Simulation summary

O4 Ru1 V1 in Cmmm, orthorhombic, (001) biaxial strain, ε_∥ = +3%, ε_⊥ = 0 by PBEsol → electronic DOS in a window of about ±0.2 eV centered on the Fermi energy 0.585 states/eV per atom, energy relative to the unstrained structure 32.56 meV/atom, average of the two in-plane principal stresses (tension taken as positive) 16.56 GPa